With RPBE//rev-vdW-DF2, we obtain for the reaction Ni(CH3N(CH3)CH2C(CH3)O)(dmap)* → Ni(dmap)* + CH3N(CH3)CH2C(CH3)O* on Al-terminated NiAl(100) (dmap: 1-dimethylamino-2-propoxide) (remark: close to its periodic image, so may depend on the cell's size; an earlier saddle may be higher) a reaction barrier measured from the adsorbed reactant of 0.59 eV.
With rev-vdW-DF2, we obtain for the reaction Rh(acac)3* → Rh(CH3C(O)CHC(CH2)O)(acac)2* + H* on Rh(211) precovered with 5.6 CO per nm² (1.78 nm² cell, acac: acetylacetonate) (remark: this method missed its lab check on clean surfaces' barriers) a reaction barrier measured from the adsorbed reactant of 0.45 eV and a change in transition-state energy from the clean surface, with both energies relative to the gas of 0.41 eV.
With r2SCAN+rVV10//rev-vdW-DF2, we obtain for the elementary step H2O2* → OOH* + H* on O-covered Mo(110) with 10.7 preadsorbed O atoms per nm² (1.12 nm² cell) (remark: the same calculation in rev-vdW-DF2 missed its lab check on clean surfaces' barriers; an adsorbed state may be short-lived; the layer has a lower arrangement that the search missed; only an estimate, as no saddle converged) a reaction barrier measured from the adsorbed reactant of 0.93 eV.
Calculations on the elementary step IrH(PF3)4* → Ir(PF3)4* + H* on N-covered Ir(111) with 3.7 preadsorbed N atoms per nm² (1.61 nm² cell) with optB88-vdW//rev-vdW-DF2 (remark: the same calculation in rev-vdW-DF2 missed its lab check on clean surfaces' barriers; an adsorbed state may be short-lived; the barrier may be too low, as DFT didn't follow the whole path) yield a reaction barrier measured from the adsorbed reactant of 0.51 eV and an activation barrier for the back reaction starting from separately adsorbed products of 1.04 eV.
With RPBE//rev-vdW-DF2, we obtain for the reaction Al(CH3)3* → Al(CH3)2* + CH3* on Al-terminated RuAl(100) precovered with 3.1 (Cp) per nm² (1.61 nm² cell) (remark: the barrier may be far too high, as the path may not begin at the reactant's lowest pose; the reactant is unbound in this method, so this means little) a reaction barrier measured from the adsorbed reactant of 2.68 eV.
With optB88-vdW//rev-vdW-DF2, we obtain for the step HCHO* → CH2* + O* on COD-precovered Ru(0001) (1.3 COD/nm²) (1.59 nm² cell, cod: 1,5-cyclooctadiene) (remark: the same calculation in rev-vdW-DF2 missed its lab check on clean surfaces' barriers) a reaction barrier measured from the adsorbed reactant of 0.93 eV and an activation barrier for the back reaction starting from separately adsorbed products of 1.94 eV.
With r2SCAN+rVV10//rev-vdW-DF2, we obtain for the transfer of one hydrogen atom from SiH3N(CH3)2* to the surface, leaving SiH2N(CH3)2*, on CoSi(100) (Co/Si-terminated, 3.4 preadsorbed CH2CHCH2/nm²) (1.17 nm² cell) (remark: the same calculation in rev-vdW-DF2 missed its lab check on clean surfaces' barriers; an adsorbed state may be short-lived; it may split as it lands; the barrier may be too high, as the path starts above the reactants' lowest state; the layer rearranges into a higher form than its reference, and a lower one may exist; the slab's lower magnetic state isn't used) a reaction barrier measured from the adsorbed reactant of 0.36 eV.
Calculations on Al(N(CH3)2)2(C5H5)* → Al(N(CH3)2)(C5H5)* + N(CH3)2* on IrAl(110) (Al/Ir termination) with r2SCAN+rVV10//rev-vdW-DF2 (remark: the same calculation in rev-vdW-DF2 missed its lab check; an adsorbate's ring lies on the surface, and has nearly left its metal) yield a reaction barrier measured from the adsorbed reactant of 1.17 eV.
With optB88-vdW//rev-vdW-DF2, we obtain for the reaction cyclo[CH(SiH)CHCHCHCH]* → (Cp)* + SiH* on Co/Si-terminated CoSi2(110) (remark: the same calculation in rev-vdW-DF2 missed its lab check) a reaction barrier measured from the adsorbed reactant of 0.60 eV.
Calculations on the reaction Ni(CH3CH(CH2)NC(CH3)NCH(CH3)CH3)* → Ni* + CH3CH(CH2)NC(CH3)NCH(CH3)CH3* on Ni/Si-terminated NiSi(010) (axes b < a < c) with optB88-vdW//rev-vdW-DF2 (remark: the same calculation in rev-vdW-DF2 missed its lab check; the barrier may be too low, as DFT didn't follow the whole path) yield a reaction barrier measured from the adsorbed reactant of 1.13 eV.
Calculations on the loss of one H atom from adsorbed CHCNH to the Pt(111) surface, leaving CCNH* and H* with RPBE//rev-vdW-DF2 yield a reaction barrier measured from the adsorbed reactant of 0.92 eV.
With rev-vdW-DF2, we obtain for the reaction SiHCH3* → SiCH3* + H* on Si-terminated Mo5Si3(110) (remark: this method missed its lab check) a reaction barrier measured from the adsorbed reactant of 0.33 eV.
With r2SCAN+rVV10//rev-vdW-DF2, we obtain for Ta(N(CH3)2)4(NH3)* ⟶ Ta(N(CH3)2)3(NH3)* + N(CH3)2* at the N-terminated ε-phase TaN(10-11) surface (remark: the same calculation in rev-vdW-DF2 missed its lab check) a reaction barrier measured from the adsorbed reactant of 0.41 eV.
With RPBE//rev-vdW-DF2, we obtain for MoO2Br2* dissociation to MoO2Br* + Br* over Si-precovered, Si-terminated tetragonal MoSi2(112) (16.9 adatoms/nm²) (1.24 nm² cell) (remark: the surface itself rearranges; the layer rearranges into a lower form than its reference; the layer has a lower arrangement that the search missed; counts from the reactant's rearranged layer; the top may be too high, as its layer is in a higher form than the reactant's; the top lies below the separated reactants or products) a reaction barrier measured from the adsorbed reactant of -0.05 eV.
With RPBE//rev-vdW-DF2, we obtain for the elementary step Hf(NH2)F3* → HfF3* + NH2* on HfN(100) with mixed Hf/N termination a reaction barrier measured from the adsorbed reactant of 0.94 eV.
Calculations on the reaction SiH2SiH2* → 2 SiH2* on Si/Ti-terminated Ti5Si3(0001) with RPBE//rev-vdW-DF2 (remark: the program warned about an electronic state) yield a reaction barrier measured from the adsorbed reactant of 0.84 eV.
Calculations on the reaction Sc(Me-amd)2* → Sc(CH3NC(CH3)NCH2)(Me-amd)* + H* on Sc/Si-terminated ScSi(010) (axes c < a < b) (Me-amd: N,N'-dimethylacetamidinate) with r2SCAN+rVV10//rev-vdW-DF2 (remark: the same calculation in rev-vdW-DF2 missed its lab check) yield a reaction barrier measured from the adsorbed reactant of 1.01 eV.
With r2SCAN+rVV10//rev-vdW-DF2, we obtain for the reaction cyclo[C(CH2)CHCHCHCH]* → cyclo[C(CH2)CCHCHCH]* + H* on Si-terminated ZrSi2(021) (axes c < a < b) (remark: the same calculation in rev-vdW-DF2 missed its lab check) a reaction barrier measured from the adsorbed reactant of 0.87 eV and a transition-state energy referenced to the vapor-phase reactant of -1.72 eV.
Calculations on SiClCH3* dissociation to SiCH3* + Cl* over Si-terminated HfSi(210) (lattice constants b < c < a) with r2SCAN+rVV10//rev-vdW-DF2 (remark: the same calculation in rev-vdW-DF2 missed its lab check; the saddle has no imaginary mode on a rigid slab; the top lies below the separated reactants or products) yield a reaction barrier measured from the adsorbed reactant of 0.07 eV.